DFT results

[DFT (r2SCAN)] orthorhombic CoP₂ (cobalt diphosphide) (Pnnm): colour CIELAB (L*) = 71, colour CIELAB (a*) = 1, colour CIELAB (b*) = -3, colour CIELAB (C*) = 3
[DFT (r2SCAN)] orthorhombic Zn₃Pt₂Ca (Cmcm): colour CIELAB (L*) = 79, colour CIELAB (a*) = 0.00, colour CIELAB (b*) = 9, colour CIELAB (C*) = 9
[DFT (r2SCAN)] tetragonal Sn₆Ru₄Mg (I4̄2m): colour CIELAB (L*) = 71, colour CIELAB (a*) = 1, colour CIELAB (b*) = -6, colour CIELAB (C*) = 6
[DFT (r2SCAN)] cubic AlNiPd₂ (Fm3̄m): colour CIELAB (L*) = 76, colour CIELAB (a*) = -3, colour CIELAB (b*) = -4, colour CIELAB (C*) = 5